DFT results

Mg3Cu3Ge (No. 166); PET-MAD-S 1.6 (machine-learned potential) (remark: without LO-TO splitting); maximum zone-center phonon frequency (no LO-TO splitting) 354 1/cm
SrGe3Si (I4mm); HISS (remark: without LO-TO splitting); maximum zone-center phonon frequency (no LO-TO splitting) 328 1/cm
Rb2HgBr3Cl (No. 8); PBEsol (remark: without LO-TO splitting); maximum zone-center phonon frequency (no LO-TO splitting) 250 1/cm
magnesium chromate (No. 141); PBEsol (remark: without LO-TO splitting); maximum zone-center phonon frequency (no LO-TO splitting) 964 1/cm
Sr3N2 (P-3m1); HSE06 (remark: without LO-TO splitting); maximum zone-center phonon frequency (no LO-TO splitting) 389 1/cm
BaAl2Te2Se2 (No. 30); MACE-MPA-0+D3(BJ) (machine-learned potential) (remark: without LO-TO splitting); maximum zone-center phonon frequency (no LO-TO splitting) 382 1/cm
ordered CdS0.5Te0.5 (No. 31); PET-OMAD-S (machine-learned potential) (remark: without LO-TO splitting); maximum zone-center phonon frequency (no LO-TO splitting) 269 1/cm
HfSi3C4 (No. 115); r2SCAN (remark: without LO-TO splitting); maximum zone-center phonon frequency (no LO-TO splitting) 865 1/cm
CaPbHf2O6 (No. 44); r2SCAN (remark: without LO-TO splitting); maximum zone-center phonon frequency (no LO-TO splitting) 802 1/cm
Nb3C2 (No. 12); PBEsol (remark: without LO-TO splitting); maximum zone-center phonon frequency (no LO-TO splitting) 706 1/cm
Nb3Pd (Pm-3n); PBEsol (remark: without LO-TO splitting); maximum zone-center phonon frequency (no LO-TO splitting) 243 1/cm
Sn6SiO8 (No. 216); LDA (remark: without LO-TO splitting); maximum zone-center phonon frequency (no LO-TO splitting) 836 1/cm
NiAlGa (No. 38); r2SCAN (remark: without LO-TO splitting); maximum zone-center phonon frequency (no LO-TO splitting) 394 1/cm
Hf2InN (No. 166); PBEsol (remark: doubtful: two programs disagree under PBEsol; without LO-TO splitting); maximum zone-center phonon frequency (no LO-TO splitting) 541 1/cm
MgZnO2 (P3m1); PBEsol (remark: without LO-TO splitting); maximum zone-center phonon frequency (no LO-TO splitting) 535 1/cm
sulfuric acid (No. 15), under 3 GPa; rVV10 (remark: without LO-TO splitting); maximum zone-center phonon frequency (no LO-TO splitting) 2980 1/cm
Li2GeSe2Te (Imm2), +3% biaxial strain in the (001) plane; PBEsol (remark: without LO-TO splitting); maximum zone-center phonon frequency (no LO-TO splitting) 365 1/cm
Ta2NbMoP4 (No. 156); PBEsol (remark: without LO-TO splitting); maximum zone-center phonon frequency (no LO-TO splitting) 425 1/cm
NbCo2Sn (Fm-3m); r2SCAN (remark: without LO-TO splitting); maximum zone-center phonon frequency (no LO-TO splitting) 205 1/cm
W3Si4 (No. 139), +3.38% [110]/[001] shear strain; PET-OMat-S (machine-learned potential) (remark: without LO-TO splitting); maximum zone-center phonon frequency (no LO-TO splitting) 417 1/cm
Ge6SiC (No. 156), -0.75% isotropic strain within the (0001) plane; r2SCAN (remark: without LO-TO splitting); maximum zone-center phonon frequency (no LO-TO splitting) 646 1/cm
GaB2P3 (No. 156), under 4 GPa; PBEsol (remark: without LO-TO splitting); maximum zone-center phonon frequency (no LO-TO splitting) 767 1/cm
Al4AsSbBi2 (No. 10), under 2 GPa; PBEsol (remark: without LO-TO splitting); maximum zone-center phonon frequency (no LO-TO splitting) 280 1/cm
MgCdZnO3 (No. 164); r²SCAN+D4 (remark: without LO-TO splitting); maximum zone-center phonon frequency (no LO-TO splitting) 619 1/cm